According to HSE06-D3(BJ)//r²SCAN+rVV10 with a CCSD(T) cluster correction, the etch step (*O)2SiF2 + HF(g) + MeOH(g) → (*O)SiF3 + *OH + CH3OH(g) (HF breaking the Si-O back bond, with MeOH as the proton's relay; once the site has reacted with 1 HF) on SiO₂ (amorphous, OH surface density 4.1/nm²) (at the Si that starts bonded to F at 1.57, F at 1.58, O at 1.60 and O at 1.61 Å, whose 1.61 Å bond breaks, 1.45 nm² cell) (remark: not checked against measurements; one patch of a glass that a learned potential made; one site of one small amorphous model; the surface is metastable, as it has a lower form) has a co-adsorption energy of both molecules before reaction (negative if bound) of -1.46 eV, a reaction energy (from the separated reactants to the separated products) of -0.56 eV, a reaction energy (from the separated reactants to the adsorbed products, before desorption) of -1.16 eV and a desorption energy of the gaseous product of 0.60 eV.
At the r²SCAN+rVV10 level, the etch step (*Si)GeBr3 + HF(g) + H2O(g) → *SiH + GeBr3F(g) + H2O(g) (HF breaking the last Ge-Si back bond, with H2O as the proton's relay) on Si(111) with a monolayer of H (one on each outermost Si atom) (1.15 nm² cell) (remark: not checked against measurements) shows a co-adsorption energy of both molecules before reaction (negative if bound) of -0.86 eV, a reaction energy (from the separated reactants to the separated products) of 0.27 eV, a reaction energy (from the separated reactants to the adsorbed products, before desorption) of -0.26 eV and a desorption energy of both gaseous products of 0.53 eV.